Simulation summary

With rMGGAC, we obtain for cubic KMnCl3 (at 4 GPa) a net magnetic moment μ of 0.00 μ_B/atom.

Calculations on UAuAs2 [P4/nmm] with HSE12s yield a net magnetic moment μ of 0.55 μ_B/atom.

With PBEsol, we obtain for MgGdPd4In2 [R-3m] a net magnetic moment μ of 0.88 μ_B/atom.

Calculations on rhombohedral BiFeO3 (-2% isotropic strain within the (11-20) plane) with HSE06 yield a net magnetic moment μ of 0.00 μ_B/atom. Experiment gives BiFeO3 (perovskite) a saturation moment per atom of 0.01 μB (in a saturating field, 5 K, weak ferromagnetism of canted antiferromagnet, epitaxial film, SQUID magnetometry).